According to r2SCAN+D4, PNCl2 (Cmc21) has a net spin moment of 0.00 μB/atom.